Within hybrid DFT (HSE06), a near-interface Si vacancy in SiO₂/Si₀.₇₅Ge₀.₂₅(110) with the Si₀.₇₅Ge₀.₂₅ strained to match Si (4.5 angstroms inside the Si₀.₇₅Ge₀.₂₅ from interface 2, at a site with 1 Ge and 3 Si bonds) (remark: one site in one model; a nearby site is lower; a lower state of another sort isn't counted; this method missed its lab check) is found to have a position of the vertical -1 → -2 level above the top of the valence band of Si₀.₇₅Ge₀.₂₅ of 1.04 eV, a structural relaxation energy after vertical charging, q = -1 to q = -2 of 0.26 eV, a position of the vertical -2 → -1 level above the top of the valence band of Si₀.₇₅Ge₀.₂₅ of 0.56 eV, a structural relaxation energy after vertical charging, q = -2 to q = -1 of 0.22 eV and a ΔQ between the relaxed geometries of charge states -1 and -2 of 5.2 amu^½ Å.

a Si vacancy (V_Si) near the interface of a coherent Si₀.₇₅Ge₀.₂₅ film on Si(001) (7.6 angstroms inside the Si₀.₇₅Ge₀.₂₅ from interface 1, at a site with 1 Ge and 3 Si bonds) was studied in hybrid DFT (HSE06) (remark: one site in one model; one charge is only metastable; this method missed its lab check), where its position of the vertical +1 → 0 level above the top of the valence band of Si₀.₇₅Ge₀.₂₅ equals 0.06 eV, its structural relaxation energy after vertical charging, q = +1 to q = 0 equals 0.20 eV and its ΔQ between the relaxed geometries of charge states +1 and 0 equals 4.8 amu^½ Å.